compound	symmetry	case	theory	result
orthorhombic ZnSeO3	#62	P_O center (1-fold site), x_P = 4.17%	HSE06 hybrid DFT	calculated ε(lowest unoccupied) − ε(highest occupied) 1.838 eV; total spin moment ms of the cell 1 Bohr magnetons; maximum atom-resolved spin moment 0.426 Bohr magnetons
ferroelectric LiTaO3	-	Te_Ta center, x_Te = 7.14%	r2SCAN meta-GGA	cell parameter a 5.141 Å; unit cell dimension c 13.82 Å; average bond length at the dopant site (6 nearest neighbors) 2.044 Å; atomic volume change ΔΩ/Ω0 0.325 %